the reaction Mo(C2H5)F4* → MoF4* + C2H5* on Mo(110) was studied in r2SCAN+rVV10//rev-vdW-DF2 (remark: this method puts whole depositions too far uphill), where its reaction energy E_rxn, non-interacting separate adsorbates equals -0.84 eV.

an intermediate of the gas-phase oxidative addition RhCl(CO) + Si2H6 → Rh(SiH3)2Cl(CO) (triplet, with both the old and the new bonds) was studied in ωB97X-D3(BJ), where its d(Si–Si) of the breaking bond equals 2.31 Å, its Mayer bond order of the breaking Si–Si bond equals 0.92, its Rh–Si distance (bond formed in the reaction) equals 2.67 Å and its Mayer bond order (MBO) of the Rh–Si bond created during the reaction equals 0.32.

Within DFT-HSE06, a peroxy linkage formed by self-trapped holes (charge state +2) in an amorphous oxide of In and Zn in the atomic ratio 1:2 (within a few Å of an O site at EV, original Zn–O bond distances 1.87/1.90/1.92 Å, EF = EC, relative to the defect-free film) (remark: a learned potential made the glass; not checked against measurements, and a related check on crystals missed; one site in one model) is found to have a formation energy in charge state +2 of 2.46 eV.

Within DFT-HSE06, the Vac_{Al}-H_{i} complex in α-Al2O3 in R-3c (charge 0, spin 1, about C1 symmetry, nucleus: H with 1 O at 0.98 Å, part of the defect, 3.22 Å from the atom with the most spin) (remark: the ground state is unsure) is found to have a smallest-magnitude principal value of the ¹H hyperfine tensor of -2.06 MHz, a middle principal ¹H HFC value by magnitude of -3.83 MHz and a largest-magnitude eigenvalue of A(¹H) of 5.17 MHz.